Within r2SCAN+rVV10, Ca1 Eu1 Li4 Si2 (R-3m, #166) is found to have a computed Eg of 0.00 eV.
S2Cl2 (disulfur dichloride) (Fdd2, #43) was studied in r2SCAN+D4, where its computed Eg equals 2.55 eV.
Within GW (G0W0 from r2SCAN), Cu1 Nb1 S3 (Pnma, #62) (start: r²SCAN) is found to have a computed Eg of 0.67 eV.
In the lab, Cu2S (chalcocite, orthorhombic) shows a band gap of 1.2 eV (direct). Within HSE06 hybrid DFT, Cu2S (copper(I) sulfide) (P-3m1, #164) is found to have a computed Eg of 0.00 eV.
La1 O6 Ra2 Re1 (Fm-3m, #225) was studied in HSE06 hybrid DFT, where its computed Eg equals 0.79 eV.
Within GW (G0W0 from r2SCAN), RbKPd (F-43m) (start: r²SCAN) is found to have a computed Eg of 1.58 eV.
Within r2SCAN meta-GGA, YPdGe (Imm2) is found to have a computed Eg of 0.00 eV.
Within HSE06 hybrid DFT, Ba1 Cl3 Na1 (Cmcm, #63) is found to have a computed Eg of 6.23 eV.